Calculated properties

According to PBEsol ΔSCF on r2SCAN+rVV10 geometries, a C atom (bonded to 2 H, C and Al; one of 3 alike) of intact adsorbed AlEt3 on dried amorphous SiO2, with strained, exposed Si and 1.4 free OH per nm² (coverage 0.69 per nm²) (remark: not checked against measurements; one small patch, and a learned potential made the glass; the surface is metastable, as it has a lower form; at best metastable, as a reacted form is lower) has a core-level shift (CLS) of C 1s relative to carbon bonded to 2 H, one C and one Al in the free AlEt3 molecule of -1.17 eV.

According to r2SCAN ΔSCF on r2SCAN+rVV10 geometries, a C atom (bonded to H, N and C; one of 2 alike) of intact adsorbed pyridine on aminated monoclinic HfO₂(001) (bridging NH₂: 3.8 nm⁻², bridging OH: 3.8 nm⁻²) (θ = 0.95 nm⁻²) (remark: not checked against measurements; the surface is metastable, as it has a lower form; less sure, as electrons probably drifted into a level that the hole pulls down) has a shift in C 1s binding energy from C bonded to H, N and C in gaseous pyridine of -0.75 eV and a final-state (screening) part of the C 1s shift (relative to C bonded to H, N and C in gaseous pyridine) of -1.33 eV.

At the PBEsol ΔSCF on r2SCAN+rVV10 geometries level, a C atom (in a molecule with no bond to the surface; bonded to 2 H, C and Si) of intact adsorbed (3-aminopropyl)triethoxysilane on β-Si₃N₄ (0001) with surface densities of 6.0 nm⁻² for NH₂ and 6.0 nm⁻² for NH (θ = 0.67 nm⁻²) (remark: not checked against measurements) shows a core-level C 1s binding-energy shift (relative to C bonded to 2 H, C and Si in gaseous APTES) of -0.72 eV.